DFT results

formula, space group, case, theory, calculated band gap [eV]
YScIn2N4, R-3m, -, evGW0@r²SCAN, 2.86
Cs2SrPb2Se4, "C2/m, no. 12", -1% biaxial strain parallel to (001), HSE06, 1.69